Simulation summary

- Cr4GaMo in F-43m, cubic: DFT (r2SCAN) unscreened plasma energy of free electrons 4.62 eV, lowest plasmon 21.21 eV, sunlight absorbed by an opaque piece 37 %, daylight through a 10 nm film 10 %, mean interband ε2 from 800 to 2500 nm 38
- Al2Ni3 in P63/mmc, hexagonal: DFT (r2SCAN) unscreened plasma energy of free electrons 2.47 eV, least unscreened plasma energy over polarisations 2.24 eV, lowest plasmon 17.39 eV, plasmonic quality −ε1/ε2 at 633 nm 0.64, sunlight absorbed by an opaque piece 36 %, daylight through a 10 nm film 26 %
- BiPd9Zn2 in P4/mmm, tetragonal: DFT (r2SCAN) unscreened plasma energy of free electrons 3.72 eV, least unscreened plasma energy over polarisations 3.54 eV, plasmonic quality −ε1/ε2 at 633 nm 0.33, sunlight absorbed by an opaque piece 35 %, daylight through a 10 nm film 18 %, width of hyperbolic range 0.00 eV
- SbSeTe2Y4 in P2/m, monoclinic: r2SCAN+rVV10 unscreened plasma energy of free electrons 3.67 eV, least unscreened plasma energy over polarisations 3.15 eV, lowest plasmon 15.77 eV, sunlight absorbed by an opaque piece 55 %, daylight through a 10 nm film 63 %, width of hyperbolic range 0.00 eV
- Au2Hf2Zn15 in R-3m, rhombohedral: DFT (r2SCAN) unscreened plasma energy of free electrons 4.10 eV, lowest plasmon 13.03 eV, sunlight absorbed by an opaque piece 39 %, daylight through a 10 nm film 20 %, width of hyperbolic range 0.00 eV, mean interband ε2 from 800 to 2500 nm 45
- MgMoTi2 in P4/mmm, tetragonal: DFT (r2SCAN) unscreened plasma energy of free electrons 3.49 eV, least unscreened plasma energy over polarisations 3.18 eV, lowest plasmon 14.66 eV, sunlight absorbed by an opaque piece 43 %, daylight through a 10 nm film 20 %, width of hyperbolic range 0.00 eV
- LaCdTl in P63/mmc: DFT (r2SCAN) unscreened plasma energy of free electrons 3.11 eV, least unscreened plasma energy over polarisations 3.01 eV, lowest plasmon 10.34 eV, plasmonic quality −ε1/ε2 at 633 nm 0.06, sunlight absorbed by an opaque piece 44 %, daylight through a 10 nm film 25 %
- SbSeU in P4/nmm, tetragonal: r2SCAN+rVV10 unscreened plasma energy of free electrons 3.99 eV, least unscreened plasma energy over polarisations 0.55 eV, lowest plasmon 16.33 eV, sunlight absorbed by an opaque piece 51 %, daylight through a 10 nm film 57 %, width of hyperbolic range 0.60 eV